rhombohedral BaTiO$_{3}$, point defect Si$_{\mathrm{Ba}}$ by r2SCAN with HSE06 band edges (remark: a further charge may be stable) → most positive thermodynamically stable charge state 2 e, lowest charge state that is stable 0.00 e
MgAl$_{2}$O$_{4}$ spinel in Fd$\bar{3}$m, no. 227, point defect Sn$_{\mathrm{Mg}}$ by DD-RSH-CAM (remark: a further charge may be stable) → most positive thermodynamically stable charge state 2 e, lowest charge state that is stable 0.00 e
stibnite Sb$_{2}$S$_{3}$ in Pnma, no. 62, point defect B$_{\mathrm{i}}$ by r2SCAN+rVV10 with HSE06 band edges (remark: a lower state may be missing) → most positive thermodynamically stable charge state 3 e, lowest charge state that is stable -1 e
ordered In$_{0.25}$Al$_{0.75}$As in P$\bar{4}$3m, no. 215, point defect Zr$_{\mathrm{In}}$, an ordered alloy by r2SCAN with HSE06 band edges (remark: a further charge may be stable; this method missed its lab check) → most positive thermodynamically stable charge state 1 e, lowest charge state that is stable 0.00 e
ordered Mg$_{0.5}$Zn$_{0.5}$O in Pmc2$_{1}$, no. 26, point defect Nb$_{\mathrm{Mg}}$, an ordered alloy by r2SCAN with HSE06 band edges (remark: a further charge may be stable) → most positive thermodynamically stable charge state 3 e, lowest charge state that is stable 0.00 e
ordered GeSe$_{0.75}$S$_{0.25}$ in P$\bar{1}$, no. 2, point defect H$_{\mathrm{Se}}$, an ordered alloy, on the 2i site with 3 Ge neighbours at a mean 2.57 Å by HSE06 (remark: this method missed its lab check) → most positive thermodynamically stable charge state 1 e, lowest charge state that is stable -1 e
luzonite Ga$_{0.75}$Al$_{0.25}$As, point defect Nb$_{\mathrm{Ga}}$, an ordered alloy by r2SCAN with HSE06 band edges (remark: a charge may not be stable) → most positive thermodynamically stable charge state 2 e
WO3 in P21/c, Rh on W's site by HSE06 (remark: a further charge may be stable) → most positive thermodynamically stable charge state 3 e, lowest charge state that is stable -3 e
Al2SbAs in P-4m2, Zr on Al's site, an ordered alloy by HSE06 (remark: a further charge may be stable; this method missed its lab check) → most positive thermodynamically stable charge state 1 e, lowest charge state that is stable 0.00 e
ordered GeSe$_{0.25}$S$_{0.75}$ in P$\bar{1}$, no. 2, point defect F$_{\mathrm{S}}$, an ordered alloy, on the 2i site with 3 Ge neighbours at a mean 2.44 Å by DD-RSH-CAM (remark: this method missed its lab check) → most positive thermodynamically stable charge state 1 e, lowest charge state that is stable -1 e
rhombohedral Bi$_{2}$Te$_{3}$ in R$\bar{3}$m, no. 166, point defect Pb$_{\mathrm{Bi}}$ by DD-RSH-CAM (remark: this method missed its lab check) → most positive thermodynamically stable charge state 0.00 e, lowest charge state that is stable -1 e
Zn$_{2}$SnO$_{4}$ in P4$_{1}$22, no. 91, point defect B$_{\mathrm{i}}$ by r2SCAN with HSE06 band edges (remark: a lower state may be missing; a further charge may be stable) → most positive thermodynamically stable charge state 3 e, lowest charge state that is stable 2 e
zincblende ZnS, point defect Al$_{\mathrm{Zn}}$ by DD-RSH-CAM (remark: this method missed its lab check) → most positive thermodynamically stable charge state 1 e, lowest charge state that is stable 0.00 e
BiSbTe$_{3}$ in P2/m, no. 10, point defect Be$_{\mathrm{Bi}}$, an ordered alloy by r2SCAN+rVV10 with HSE06 band edges (remark: this method missed its lab check) → most positive thermodynamically stable charge state 0.00 e, lowest charge state that is stable -1 e
trigonal LiNbO$_{3}$, point defect Fe$_{\mathrm{i}}$ by r2SCAN with HSE06 band edges (remark: a lower state may be missing; a charge may not be stable; the carriers may be the host's own; a further charge may be stable) → most positive thermodynamically stable charge state 6 e
Al3InP4 in P-43m, bismuth replacing aluminum, ordered phase of the alloy by HSE06 → most positive thermodynamically stable charge state 2 e, lowest charge state that is stable 0.00 e
wurtzite InN, point defect Se$_{\mathrm{N}}$ by DD-RSH-CAM (remark: a further charge may be stable; this method missed its lab check) → most positive thermodynamically stable charge state 1 e, lowest charge state that is stable 0.00 e
Bi$_{3}$SbTe$_{6}$ in R$\bar{3}$m, no. 166, point defect C$_{\mathrm{i}}$, an ordered alloy by HSE06 (remark: a lower state may be missing; a charge may not be stable; a further charge may be stable; this method missed its lab check) → most positive thermodynamically stable charge state 4 e
B-Ta$_{2}$O$_{5}$, point defect Sb$_{\mathrm{Ta}}$ by HSE06 (remark: a charge may not be stable; a further charge may be stable) → most positive thermodynamically stable charge state 1 e
cubic SrTiO$_{3}$, point defect Mn$_{\mathrm{i}}$ by r2SCAN with HSE06 band edges (remark: a lower state may be missing; a charge may not be stable; the carriers may be the host's own; a further charge may be stable) → most positive thermodynamically stable charge state 7 e
ordered Ga$_{0.5}$Al$_{0.5}$Sb in P$\bar{4}$m2, no. 115, point defect K$_{\mathrm{Al}}$, an ordered alloy by r2SCAN+rVV10 with HSE06 band edges (remark: a further charge may be stable) → most positive thermodynamically stable charge state 0.00 e, lowest charge state that is stable -2 e
ordered Mg$_{0.125}$Zn$_{0.875}$Se in F$\bar{4}$3m, no. 216, point defect Cu$_{\mathrm{Zn}}$, an ordered alloy, on the 4b site with 4 Se neighbours at a mean 2.47 Å by HSE06 (remark: a further charge may be stable; this method missed its lab check) → most positive thermodynamically stable charge state 0.00 e, lowest charge state that is stable -1 e
Ta3N5 in Cmcm, Pb on Ta's site, on the 8f site with 6 N neighbours at a mean 2.09 Å by HSE06 (remark: not checked against measurements) → most positive thermodynamically stable charge state 3 e
ordered AlSb$_{0.75}$As$_{0.25}$ in P$\bar{4}$3m, no. 215, point defect F$_{\mathrm{Sb}}$, an ordered alloy by HSE06 → most positive thermodynamically stable charge state 2 e